First-principles data

According to DFT (PBE), a two-dimensional crystal of In2SeS (+1.2% uniaxial strain along a shortest lattice vector) has an energy relative to the unstrained structure of 0.534 meV atom⁻¹ and a 2D uniaxial stress σ (positive in tension) of 0.584 N/m.